Calculated properties

1. IrLaTe [F-43m]: DFT (r2SCAN) volume per atom 25.8 Å³/atom
2. SrSiO3 [Pnma]: DFT (r2SCAN) magnetic moment per atom 0.00 μB per atom
3. K2PtAs2Se6 [P-3]: DD-r²SCANH with spin-orbit coupling DD-r2SCANH minimum direct gap minus fundamental gap 0.43 eV
4. elpasolite LuNaCs$_{2}$Br$_{6}$ [Fm-3m]: DFT (r2SCAN) volume per atom 35.6 Å³/atom
5. Pb2Y2O7 [Fd-3m]: DFT (r2SCAN) high-frequency dielectric constant ε$_{∞}$ (r2SCAN) 5.02
6. Ti$_{3}$La$_{2}$Si$_{2}$O$_{13}$ [P1]: hybrid DFT (HSE06) computed direct band gap 4.07 eV
7. Sr2BN2(N3) [P2/m]: a fit to the RPA's screening (on r²SCAN's bands) screening parameter 1.30 Å⁻¹
8. FeNa$_{2}$Cl$_{4}$ [Pbam]: r²SCAN+U volume per atom 22.0 Å³/atom